{"compound": "rhombohedral Hf2ZnMgN4", "space_group": "R3m", "method": "r²SCAN", "formation energy [eV/atom]": -1.39}
{"compound": "rhombohedral Ti6Fe6Zn11O32", "space_group": "R-3m", "method": "r²SCAN+U", "formation energy [eV/atom]": -2.21}
{"compound": "orthorhombic CuNi2Y2LaSi5S", "space_group": "Pmmn", "method": "r²SCAN", "formation energy [eV/atom]": -1.00}
{"compound": "monoclinic TiZr2Hf2C3N2", "space_group": "C2/m", "method": "GGA-PBEsol", "formation energy [eV/atom]": -1.35}